DFT results

At the BEEF-vdW on rev-vdW-DF2 geometries level, an ordered monolayer of the phosphonic acid C12H27O3P (R-PO(OH)2 → RPO3H* + ½ H2, R = dodecyl) on pristine Al(111) (remark: not checked against measurements; a thicker slab binds a little more weakly; a small difference, which magnifies errors) shows a differential reaction energy per molecule from 3.63 to 4.15 molecules/nm² (negative = favorable) of -2.9 eV and a differential reaction energy per molecule from 4.15 to 4.84 molecules/nm² (negative = favorable) of -1.2 eV. At the optB88-vdW on rev-vdW-DF2 geometries level, an ordered monolayer of the thiol C12H10S (R-SH → RS* + H*, R = biphenyl-4-yl, H* on a surface anion) on bare GaN(10-10) (remark: not checked against measurements; a small difference, which magnifies errors) shows a differential reaction energy per molecule from 2.43 to 3.04 molecules/nm² (negative = favorable) of -3.6 eV and a differential reaction energy per molecule from 3.04 to 4.06 molecules/nm² (negative = favorable) of -3.6 eV. At the BEEF-vdW on rev-vdW-DF2 geometries level, an ordered monolayer of the alkyne C14H26 (R-C≡CH → RCC* + ½ H2, R = dodecyl) on pristine Au(111) (remark: not checked against measurements; without the herringbone reconstruction; a small difference, which magnifies errors) shows a differential reaction energy per molecule from 3.92 to 4.58 molecules/nm² (negative = favorable) of -0.2 eV and a differential reaction energy per molecule from 4.58 to 5.49 molecules/nm² (negative = favorable) of -0.4 eV. At the r2SCAN+rVV10 on rev-vdW-DF2 geometries level, an ordered monolayer of the carboxylic acid C3H6O2 (R-COOH → RCOO* + ½ H2, R = ethyl) on bare NiAl(110) (remark: not checked against measurements; a small difference, which magnifies errors) shows a differential reaction energy per molecule from 3.46 to 4.33 molecules/nm² (negative = favorable) of -1.6 eV. According to optB88-vdW on rev-vdW-DF2 geometries, an ordered monolayer of the alcohol C4H10O (R-OH → RO* + H*, R = butyl, H* on a surface anion) on bare (110)-oriented RuO2 surface (remark: not checked against measurements; r2SCAN+rVV10's magnetism here may be an artefact; a small difference, which magnifies errors; at one density or more, without spin, though the layer may be magnetic) has a differential reaction energy per molecule from 2.55 to 3.40 molecules/nm² (negative = favorable) of -1.3 eV. At the rev-vdW-DF2 level, an ordered monolayer of the amine C18H39N (R-NH2 → RNH2*, R = octadecyl) on bare WC(0001), ending in W (remark: not checked against measurements; a small difference, which magnifies errors) shows a differential reaction energy per molecule from 3.90 to 4.55 molecules/nm² (negative = favorable) of -2.3 eV and a differential reaction energy per molecule from 4.55 to 5.47 molecules/nm² (negative = favorable) of -2.1 eV. According to r2SCAN+rVV10 on rev-vdW-DF2 geometries, an ordered monolayer of the thiol C6H6S (R-SH → RS* + ½ H2, R = phenyl) on bare Mo(110) (remark: not checked against measurements; a small difference, which magnifies errors; at one density or more, a ring has leant over, and binds through its carbons) has a differential reaction energy per molecule from 3.58 to 4.09 molecules/nm² (negative = favorable) of -2.9 eV and a differential reaction energy per molecule from 4.09 to 4.77 molecules/nm² (negative = favorable) of -2.8 eV. At the optB88-vdW on rev-vdW-DF2 geometries level, an ordered monolayer of the amine C8H19N (R-NH2 → RNH2*, R = octyl) on bare Ag(111) (remark: not checked against measurements; a small difference, which magnifies errors; at one density or more, not every molecule is bonded to the surface) shows a differential reaction energy per molecule from 3.97 to 4.63 molecules/nm² (negative = favorable) of -1.3 eV and a differential reaction energy per molecule from 4.63 to 5.56 molecules/nm² (negative = favorable) of -2.1 eV. At the BEEF-vdW on rev-vdW-DF2 geometries level, an ordered monolayer of the carboxylic acid C11H5F17O2 (R-COOH → RCOO* + H*, R = 1H,1H,2H,2H-perfluorodecyl, H* on a surface anion) on bare (100)-oriented MgO surface (remark: not checked against measurements; a small difference, which magnifies errors) shows a differential reaction energy per molecule from 2.84 to 3.25 molecules/nm² (negative = favorable) of -2.4 eV and a differential reaction energy per molecule from 3.25 to 3.79 molecules/nm² (negative = favorable) of -1.4 eV. According to r2SCAN+rVV10 on rev-vdW-DF2 geometries, an ordered monolayer of the carboxylic acid C11H5F17O2 (R-COOH → RCOO* + ½ H2, R = 1H,1H,2H,2H-perfluorodecyl) on bare ZrN(100) (remark: not checked against measurements; a small difference, which magnifies errors) has a differential reaction energy per molecule from 2.73 to 3.18 molecules/nm² (negative = favorable) of -3.6 eV and a differential reaction energy per molecule from 3.18 to 3.82 molecules/nm² (negative = favorable) of -4.0 eV. At the BEEF-vdW on rev-vdW-DF2 geometries level, an ordered monolayer of the carboxylic acid C11H5F17O2 (R-COOH → RCOO* + ½ H2, R = 1H,1H,2H,2H-perfluorodecyl) on pristine Pt(111) (remark: not checked against measurements; a small difference, which magnifies errors) shows a differential reaction energy per molecule from 2.50 to 3.00 molecules/nm² (negative = favorable) of -0.7 eV and a differential reaction energy per molecule from 3.00 to 3.75 molecules/nm² (negative = favorable) of -0.3 eV. At the optB88-vdW on rev-vdW-DF2 geometries level, an ordered monolayer of the amine C8H19N (R-NH2 → RNH2*, R = octyl) on bare Pd(111) (remark: not checked against measurements; r2SCAN+rVV10's magnetism here may be an artefact; a small difference, which magnifies errors) shows a differential reaction energy per molecule from 3.81 to 4.36 molecules/nm² (negative = favorable) of -1.0 eV and a differential reaction energy per molecule from 4.36 to 5.09 molecules/nm² (negative = favorable) of -1.2 eV. According to BEEF-vdW on rev-vdW-DF2 geometries, an ordered monolayer of the phosphonic acid C6H2F5O3P (R-PO(OH)2 → RPO3H* + H*, R = pentafluorophenyl, H* on a surface anion) on pristine α-Al2O3(0001) (remark: not checked against measurements; a small difference, which magnifies errors; at one density or more, protons moved, so the layer isn't quite the equation's product; at one density or more, includes a rearrangement of the surface) has a differential reaction energy per molecule from 2.04 to 2.56 molecules/nm² (negative = favorable) of -4.8 eV and a differential reaction energy per molecule from 2.56 to 3.41 molecules/nm² (negative = favorable) of -2.0 eV. At the r2SCAN+rVV10 on rev-vdW-DF2 geometries level, an ordered monolayer of the phosphonic acid C12H27O3P (R-PO(OH)2 → RPO3H* + H*, R = dodecyl, H* on a surface anion) on uncoated rutile-phase GeO2(110) (remark: not checked against measurements; sensitive to the slab's thickness; a small difference, which magnifies errors; at one density or more, not every molecule is bonded to the surface; at one density or more, a proton has passed between the heads, so the equation gives their average form) shows a differential reaction energy per molecule from 3.74 to 4.20 molecules/nm² (negative = favorable) of -1.4 eV. At the rev-vdW-DF2 level, an ordered monolayer of the thiol C6H6S (R-SH → RS* + ½ H2, R = phenyl) on bare Ti(0001) (remark: not checked against measurements; r2SCAN+rVV10's magnetism here may be an artefact; a small difference, which magnifies errors; at one density or more, a ring has leant over, and binds through its carbons; at one density or more, without spin, though the layer may be magnetic; at one density or more, a packing with broken molecules is lower, so the layer may not last) shows a differential reaction energy per molecule from 3.85 to 4.49 molecules/nm² (negative = favorable) of -1.4 eV. At the optB88-vdW on rev-vdW-DF2 geometries level, an ordered monolayer of the thiol C8H18S (R-SH → RS* + ½ H2, R = octyl) on bare tetragonal W2N(001), of the β-Mo2N type (remark: not checked against measurements; the uncoated surface has a lower, rebuilt form; a small difference, which magnifies errors) shows a differential reaction energy per molecule from 3.64 to 5.46 molecules/nm² (negative = favorable) of -3.2 eV.